Calculations on a Si atom (bonded to 3 C and Cl) of intact adsorbed SiMe3Cl on Rh(111) (clean surface) (coverage 1.01 per nm²) with r2SCAN on r2SCAN+rVV10 geometries (remark: at best metastable, as a reacted form is lower) yield a Bader atomic charge q(Si) in the electronic ground state of 2.78 e, a net Bader charge of the core-ionized silicon atom, core-hole charge included of 1.83 e and a ΔN_Bader of the adsorbate (core-hole state minus ground state, overestimates charge transfer) of 0.48.